1. clean (0001) surface of ruthenium, band of the wag of CH2 bonded to three Ru (one mode per cell) at the reacting site after the step Me* → CH2* + H* (earlier: Me is adsorbed alone), in-plane cell area of 1.0 nm²: DFT-PBEsol (remark: not checked against measurements; the product may have lower forms) IR intensity per cell from the dynamic dipole normal to the surface 0.0 km/mol